Task: estimate the r2SCAN+rVV10 result for trigonal TiNb2 (P-3m1, No. 164).
Answer: ΔEf 0.02 eV/atom

Task: estimate the r2SCAN+rVV10 result for rhombohedral HfNH (R-3m, No. 166).
Answer: crystallographic density Dx 10.20 g/cm3, energy above the lowest-energy combination of other phases 81 meV atom⁻¹ and cohesive energy of the solid 5.90 eV/atom

Q: What does r2SCAN+D4 give for trigonal Ta4C3S2 (P-3m1, No. 164)?
A: The crystallographic density Dx is 11.10 g/cm3, the energy above the lowest-energy combination of other phases is 22 meV atom⁻¹ and the total DOS at the Fermi energy is 0.15 per eV per atom.

Task: estimate the isotropic Eliashberg theory in r2SCAN result for monoclinic NbMo6N4 (C2/m, No. 12).
Answer: isotropic Eliashberg Tc 7.4 K